Simulation summary

Formula  Space group  Case  Method  Remark  Highest saddle-point energy relative to the substitutional solute [eV]
Hf  P63/mmc  Li migration by the interstitial mechanism  RPBE on r2SCAN geometries  the same calculation in r2SCAN missed its lab check  2.25
tantalum metal (Ta)  #229  Zn diffusing interstitially  r2SCAN  this method missed its lab check  3.63
zirconium (Zr)  #194  Pd diffusing interstitially  optB86b-vdW on r2SCAN geometries  the same calculation in r2SCAN missed its lab check  1.67
titanium (Ti)  #194  Rh diffusing interstitially  RPBE on r2SCAN geometries  the same calculation in r2SCAN missed its lab check  1.77